## Σ27 (552)[1-10] symmetric tilt grain boundary in fcc Ir
DFT-r2SCAN results
shortest Ir-Ir distance: 2.49 Å